{"formula": "pyrochlore Cd2Re2O7", "xc": "BLYP", "spin moment of Re [μB]": 0.00}